{"formula": "monoclinic ordered In0.25Al0.75P0.5As0.5", "sg": "No. 8", "case": "phosphorus-site oxygen (O_P) (next to 3 Al and 1 In), 1 in 8", "xc": "SOGGA", "remark": "doubtful: the moment doesn't fit the electron count, so bands are partly filled on this k-mesh", "total spin moment per cell [μ_B]": 0.832, "largest local spin magnetic moment μ_spin [μ_B]": 0.160}